diiron carbide (Fe2C) (I4/mcm, tetragonal), pressurized to 12 GPa by PBEsol+DMFT → largest screened d-shell local moment in the paramagnetic phase 0.682 Bohr magnetons, highest instantaneous on-site magnetic moment of the d electrons 1.870 Bohr magnetons, quasi-particle mass in units of the bare band mass 1.929
Fe5Sn (P-3m1, trigonal) by PBEsol+DMFT → largest screened d-shell local moment in the paramagnetic phase 2.278 Bohr magnetons, highest instantaneous on-site magnetic moment of the d electrons 2.577 Bohr magnetons
AlFeSn (I4mm, tetragonal), +2.25% equibiaxial strain in (001) by PBEsol+DMFT → largest screened d-shell local moment in the paramagnetic phase 0.926 Bohr magnetons, highest instantaneous on-site magnetic moment of the d electrons 1.856 Bohr magnetons, quasi-particle mass in units of the bare band mass 2.999
CoHfMnRh (F-43m, cubic), -0.5% axial strain in the [001] direction by PBEsol+DMFT → largest screened d-shell local moment in the paramagnetic phase 3.847 Bohr magnetons, highest instantaneous on-site magnetic moment of the d electrons 3.960 Bohr magnetons
Pd2SSe (P-4m2) by PBEsol+DMFT → largest screened d-shell local moment in the paramagnetic phase 0.011 Bohr magnetons, highest instantaneous on-site magnetic moment of the d electrons 0.830 Bohr magnetons, quasi-particle mass in units of the bare band mass 1.062
Co3Sn4 (R-3m, rhombohedral), same cell size and shape as Rh3Sn4 by PBEsol+DMFT → largest screened d-shell local moment in the paramagnetic phase 0.624 Bohr magnetons, highest instantaneous on-site magnetic moment of the d electrons 1.460 Bohr magnetons, quasi-particle mass in units of the bare band mass 1.740
CrPt2Sn (Fm-3m) by PBEsol+DMFT (remark: not the ground state) → largest screened d-shell local moment in the paramagnetic phase 4.128 Bohr magnetons, highest instantaneous on-site magnetic moment of the d electrons 4.244 Bohr magnetons
La2NiZrO6 (R-3), on the lattice of La2NiTiO6 by PBEsol+DMFT → largest screened d-shell local moment in the paramagnetic phase 1.831 Bohr magnetons, highest instantaneous on-site magnetic moment of the d electrons 1.883 Bohr magnetons
S8Sb3V (R-3m, rhombohedral) by PBEsol+DMFT → largest screened d-shell local moment in the paramagnetic phase 1.659 Bohr magnetons, highest instantaneous on-site magnetic moment of the d electrons 2.305 Bohr magnetons
Co2Cu3Mo3 (R32, rhombohedral) by PBEsol+DMFT → largest screened d-shell local moment in the paramagnetic phase 0.266 Bohr magnetons, highest instantaneous on-site magnetic moment of the d electrons 1.795 Bohr magnetons, quasi-particle mass in units of the bare band mass 1.322
BaFeO6Sb2 (R3, rhombohedral) by PBEsol+DMFT → largest screened d-shell local moment in the paramagnetic phase 3.821 Bohr magnetons, highest instantaneous on-site magnetic moment of the d electrons 3.849 Bohr magnetons
Cs2I6Nb (Fm-3m, cubic), +1.2% equibiaxial strain in (110) by PBEsol+DMFT → largest screened d-shell local moment in the paramagnetic phase 1.005 Bohr magnetons, highest instantaneous on-site magnetic moment of the d electrons 1.751 Bohr magnetons
Cr3Te4 (R-3, rhombohedral) by PBEsol+DMFT → largest screened d-shell local moment in the paramagnetic phase 0.229 Bohr magnetons, highest instantaneous on-site magnetic moment of the d electrons 1.974 Bohr magnetons, quasi-particle mass in units of the bare band mass 1.218
NbS6SnV (R3, rhombohedral) by PBEsol+DMFT → largest screened d-shell local moment in the paramagnetic phase 0.966 Bohr magnetons, highest instantaneous on-site magnetic moment of the d electrons 1.973 Bohr magnetons
CrPt12 (Im-3, cubic) by PBEsol+DMFT (remark: not the ground state) → largest screened d-shell local moment in the paramagnetic phase 1.759 Bohr magnetons, highest instantaneous on-site magnetic moment of the d electrons 2.600 Bohr magnetons, quasi-particle mass in units of the bare band mass 1.422
Ag2CoSc3 (P4/mmm, tetragonal) by PBEsol+DMFT → largest screened d-shell local moment in the paramagnetic phase 0.345 Bohr magnetons, highest instantaneous on-site magnetic moment of the d electrons 1.462 Bohr magnetons, quasi-particle mass in units of the bare band mass 1.219